SrCaAgP [F4̄3m] by HSE -> computed direct band gap 0.456 eV